Calculations on Pd₂AgLiF₈ (space group Cmmm) with r2SCAN yield a CBM effective mass of 1.90 m_e.

Calculations on PbMnCl5 (space group C2/c) with r²SCAN+U+rVV10 yield a CBM effective mass of 9.00 m_e.

With r²SCAN+rVV10, we obtain for ScInSnBr6 (space group P312) a CBM effective mass of 5.30 m_e.

With r²SCAN+U+rVV10, we obtain for NiLiCl₄ (space group P-1) a CBM effective mass of 2.70 m_e.

Calculations on C₁₄H₁₂BrNO (space group P2₁) with r²SCAN+rVV10 yield a CBM effective mass of 5.90 m_e.

Calculations on PdVF6 (space group P-1) with r²SCAN+U yield a CBM effective mass of 4.70 m_e.

Calculations on AcCmV₂O₈ (space group I-4m2) with r2SCAN yield a CBM effective mass of 1.20 m_e.

Calculations on RuGdSr₂O₆ (space group P2₁/c) with r2SCAN yield a CBM effective mass of 0.87 m_e.

Calculations on Cu₂GaAlO₁₀As₂ (space group P2₁) with r2SCAN yield a CBM effective mass of 22.00 m_e.

Calculations on Gd₄N₂S₃ (space group C2/m) with r2SCAN yield a CBM effective mass of 1.10 m_e.

Calculations on TlLi₂PS₄ (space group I-42m) with r2SCAN yield a CBM effective mass of 0.84 m_e.

With r2SCAN, we obtain for AgBi₆O₂₀P₄ (space group P-1) a CBM effective mass of 13.00 m_e.

With r2SCAN, we obtain for Y₂ErNa₃S₆ (space group C2/m) a CBM effective mass of 0.57 m_e.

Calculations on PuRbCsO₃ (space group C2/c) with r2SCAN yield a CBM effective mass of 10.00 m_e.

Calculations on ScLi₂SbSe₄ (space group P2/m) with r2SCAN yield a CBM effective mass of 0.84 m_e.

With r²SCAN+rVV10, we obtain for CdRb₂SbH (space group P2₁/m) a CBM effective mass of 0.26 m_e.

With r²SCAN+rVV10, we obtain for PdTl₂I₂Cl₂ (space group Pmm2) a CBM effective mass of 0.71 m_e.

With r²SCAN+U, we obtain for Cr₂CaBa₂O₆ (space group I4/mmm) a CBM effective mass of 0.90 m_e.

With r²SCAN+rVV10, we obtain for MnLuRbSe₃ (space group Cmcm) a CBM effective mass of 2.70 m_e.

Calculations on CaMoN3 (space group C2/m) with r2SCAN yield a CBM effective mass of 2.80 m_e.

Calculations on AlSe₂H (space group Pm) with r²SCAN+rVV10 yield a CBM effective mass of 0.95 m_e.

With r²SCAN+U, we obtain for FeNi₃BaO₈ (space group C2/m) a CBM effective mass of 2.20 m_e.

With r2SCAN, we obtain for Mg₂PuH₇ (space group P4₁2₁2) a CBM effective mass of 9.10 m_e.

Calculations on Rb2NaMoCl6 (space group Fm-3m) with r²SCAN+U+rVV10 yield a CBM effective mass of 1.10 m_e.

Calculations on MnCd₅Br₁₂ (space group C2/m) with r²SCAN+U+rVV10 yield a CBM effective mass of 0.31 m_e.

With r²SCAN+rVV10, we obtain for Fr2AsCl5 (space group I4mm) a CBM effective mass of 1.90 m_e.

With r2SCAN, we obtain for SnZnSrF₆ (space group P312) a CBM effective mass of 0.71 m_e.

Calculations on VCsH₂Br₈ (space group P-1) with r²SCAN+rVV10 yield a CBM effective mass of 4.70 m_e.

Calculations on BeAgKF₅ (space group C2/c) with r2SCAN yield a CBM effective mass of 3.30 m_e.

With r2SCAN, we obtain for CuRb₂F₅ (space group P4/mmm) a CBM effective mass of 3.00 m_e.

Calculations on Ba3Ho4O9 (space group R32) with r2SCAN yield a CBM effective mass of 0.87 m_e.

With r²SCAN+rVV10, we obtain for (C₆H₁₈N₂)Cl₂ (space group P-1) a CBM effective mass of 1.10 m_e.